DFT results

HSE06 predicts that a pair made of interstitial Mn and a substitutional Au atom (Mn(i)–Au(Si)) in Si-I (charge 0, spin 2, about Cs symmetry, nucleus: Si with 4 Si at 2.32 to 2.43 Å and 1 Mn at 2.50 Å, 2.5 Å from the atom with the most spin) (remark: sensitive to the k-mesh; the isotropic part lacks core polarization) has a ²⁹Si HFC Axx (principal value of smallest magnitude) of 3.07 MHz, a middle principal silicon-29 HFC value by magnitude of 3.31 MHz and a silicon-29 hyperfine interaction along the principal axis of strongest coupling of 6.95 MHz.
HSE06 predicts that Rh on the Si site (RhSi) in 4H-SiC (4H polytype, charge 0, spin 1/2, on the hexagonal site of Si, about Cs symmetry, nucleus: Si with 4 C at 1.84 to 1.89 Å, 3.12 Å from the atom with the most spin, mean of 2 alike) (remark: the isotropic part lacks core polarization) has a ²⁹Si HFC Axx (principal value of smallest magnitude) of 10.7 MHz, a middle principal silicon-29 HFC value by magnitude of 12.1 MHz and a silicon-29 hyperfine interaction along the principal axis of strongest coupling of 12.2 MHz.
HSE06 predicts that a pair made of B on the Si site and Al on the Si site (BSi–AlSi) in zircon-type HfSiO4 (charge -1, spin 1/2, about Cs symmetry, nucleus: Si with 4 O at 1.63 to 1.64 Å, 4.15 Å from the atom with the most spin) (remark: the isotropic part lacks core polarization) has a ²⁹Si HFC Axx (principal value of smallest magnitude) of 0.40 MHz, a middle principal silicon-29 HFC value by magnitude of 0.91 MHz and a silicon-29 hyperfine interaction along the principal axis of strongest coupling of 0.97 MHz.